DFT results

At the r2SCAN+rVV10 level, MoGeO$_{4}$ [I-4m2, No. 119] (pressure: 6 GPa) shows a computed band gap of 0.00 eV.
At the MACE-MPA-0 (machine-learned potential) level, Li4BaN2 [I41/amd] (remark: without LO-TO splitting) shows a highest Γ-point phonon frequency of 631 1/cm.
At the SevenNet-0 (machine-learned potential) level, L10 CoNi [P4/mmm, No. 123] (pressure: 10 GPa) shows a minimum optical phonon frequency ω$_{min}$ at the Γ point (imaginary modes negative) of 207.9 1/cm.
According to HSE06, ScH$_{2}$F [P4/mmm, No. 123] (keeping the InH$_{2}$F lattice) has a computed band gap of 3.68 eV.